With WC, we obtain for SnCoCu2Se4 (space group Fmm2) (+2.25% shear deformation between [100] and [010]) a density of states within about 0.4 eV of the Fermi energy of 0.501 states/eV per atom and a largest local magnetic moment (spin contribution) of 1.745 μ_B.

Calculations on WMn3P2As2 (space group Pm) (biaxial ε_∥ = +2.4%, (001) plane) with r2SCAN yield a density of states within about 0.2 eV of the Fermi energy of 0.447 states/eV per atom, a spin polarization ratio near the Fermi energy of 4.72 % and a largest local magnetic moment (spin contribution) of 2.673 μ_B.